{"compound": "tetragonal Lu2NbVO8", "space_group": "I-4", "method": "GGA-PBEsol", "remark": "doubtful: the cell and its end members may not have kept one structure", "energy of mixing from LuVO4 and LuNbO4 in the I41/a structure [meV/atom]": 5.747}
{"compound": "hexagonal carborundum", "space_group": "P-6m2", "system": "-3% uniaxial strain parallel to [0001]", "method": "LDA", "calculated smallest direct gap [eV]": 1.696, "experiment": "unstrained SiC (3C, F-43m): smallest direct gap = 6.0 eV (298 K)"}
{"compound": "Tl2PBi", "space_group": "I-42d", "method": "PBEsol+D3", "calculated band gap [eV]": 0.0}
{"compound": "orthorhombic In3AlSb2As2", "space_group": "Pmm2", "method": "HSE", "mean distance from Sb to its 4 nearest neighbours [Å]": 2.760}